First-principles data

formula	case	method	remark	result
H transfer from adsorbed C2H2 to the Mo/Si-terminated tetragonal MoSi2(110) surface to give CHC* and H*	-	harmonic transition-state theory on r²SCAN+rVV10//rev-vdW-DF2	the same calculation in rev-vdW-DF2 missed its lab check on barriers	log10 of the forward rate constant in s⁻¹ at 200 °C -5.2; log10 of the forward rate constant in s⁻¹ at 300 °C -1.8; log10 of the forward rate constant in s⁻¹ at 400 °C 0.5; log10 of the reverse rate constant in s⁻¹ at 300 °C, per site at unit coverages 5.5; log10 of the reaction probability per gas-surface collision at 300 °C 0.0
bond-breaking step that turns adsorbed Ti(CH3)Cl3 into adsorbed Ti(CH3)Cl2 plus chlorine adatom on Si/Ti-terminated Ti5Si3(0001)	-	harmonic transition-state theory on r²SCAN+rVV10//rev-vdW-DF2	the same calculation in rev-vdW-DF2 missed its lab check on barriers; run without spin, with rev-vdW-DF2's change with spin added; the program warned about an electronic state; it probably has a faster way to split	log10 of the forward rate constant in s⁻¹ at 200 °C 11.4; log10 of the forward rate constant in s⁻¹ at 300 °C 11.7; log10 of the forward rate constant in s⁻¹ at 400 °C 11.8; log10 of the reverse rate constant in s⁻¹ at 300 °C, per site at unit coverages -6.0; log10 of the reaction probability per gas-surface collision at 300 °C 0.0
elementary step H2* → 2 H* on the Si-terminated (111) surface of NiSi2 bearing 13.0 preadsorbed Si per nm²	1.15 nm² of surface per periodic cell	harmonic transition-state theory on optB88-vdW//rev-vdW-DF2	the same calculation in rev-vdW-DF2 missed its lab check on clean surfaces' barriers; the surface itself rearranges	log10 of the forward rate constant in s⁻¹ at 200 °C 4.6; log10 of the forward rate constant in s⁻¹ at 300 °C 5.5; log10 of the forward rate constant in s⁻¹ at 400 °C 6.2; log10 of the reverse rate constant in s⁻¹ at 300 °C, per site at unit coverages 3.2; log10 of the reaction probability per gas-surface collision at 300 °C -6.0
Ta(CH3OH)(CH3O)4N* decomposition to Ta(CH3O)4N* and CH3OH* over the N-terminated (10-11) facet of epsilon-TaN	-	harmonic transition-state theory on optB88-vdW//rev-vdW-DF2	the same calculation in rev-vdW-DF2 missed its lab check on barriers; the barrier may be far too high, as the path may not begin at the reactant's lowest pose	log10 of the forward rate constant in s⁻¹ at 200 °C 10.6; log10 of the forward rate constant in s⁻¹ at 300 °C 11.2; log10 of the forward rate constant in s⁻¹ at 400 °C 11.7; log10 of the reverse rate constant in s⁻¹ at 300 °C, per site at unit coverages 0.1